Calculated properties

amorphous In2O3, O atom (bonded to 4 In; 3.66 Å from the defect) at an O vacancy holding one H (charge +1; as H on metal; the missing O was bonded to 3 In; nearest metals In at 1.6 Å, In at 2.2 Å, In at 2.4 Å, In at 3.1 Å and In at 3.8 Å) by HSE06 on r²SCAN geometries (remark: such values missed their lab check; a learned potential made the glass; includes a lasting rearrangement of the glass) => ¹⁷O quadrupole coupling C_Q (eQV_zz/h) 3.27 MHz
amorphous In-Ga-Zn oxide (In:Ga:Zn = 2:1:1), O atom (bonded to 3 In and 1 Zn; 2.79 Å from the defect) at interstitial H (charge -1; as H on metal; nearest metals Zn at 1.6 Å, Ga at 1.8 Å, In at 3.0 Å, In at 3.2 Å and Zn at 3.3 Å) by HSE06 on r²SCAN geometries (remark: such values missed their lab check; a learned potential made the glass; usually not the lowest form at this charge) => ¹⁷O quadrupole coupling C_Q (eQV_zz/h) 2.91 MHz
amorphous InGaZnO4, O atom (bonded to 1 In and 2 Ga; 3.74 Å from the defect) at interstitial H (charge +1; as a hydroxyl; nearest metals Zn at 2.2 Å, Zn at 2.4 Å, In at 2.5 Å, Ga at 2.7 Å and Ga at 2.8 Å) by HSE06 on r²SCAN geometries (remark: such values missed their lab check; a learned potential made the glass) => ¹⁷O quadrupole coupling C_Q (eQV_zz/h) 4.61 MHz
amorphous oxide with a metal composition of In:Ga:Zn = 3:1:2, O atom (bonded to 3 In and 1 Zn; 3.93 Å from the defect) at an O vacancy holding one H (charge +1; as H on metal; the missing O was bonded to 4 In; nearest metals In at 2.1 Å, In at 2.3 Å, In at 2.3 Å, In at 2.5 Å and Ga at 3.5 Å) by LAK on r²SCAN geometries (remark: such values missed their lab check; a learned potential made the glass) => ¹⁷O quadrupole coupling C_Q (eQV_zz/h) -2.96 MHz